Computed values

Compound	Theory	Shortest bond from adsorbate C to surface Si [Å]	Shortest bond from adsorbate C to surface Rh [Å]	Shortest bond from adsorbate O to surface Si [Å]	C-H bond length within the adsorbate [Å]	C-C bond length within the adsorbate [Å]	C-O bond length within the adsorbate [Å]
CH<sub>2</sub>CO on Si-terminated RhSi(011) (MnP prototype, axes b < a < c)	rev-vdW-DF2	2.05	2.02	1.79	1.10	1.45	1.32